r2SCAN (Freysoldt) predicts that Ge in Al35Ga10In3N48 has a (+/−) depth of -0.188 eV, a correlation energy U of 0.465 eV and an optical ionisation energy of 1.63 eV.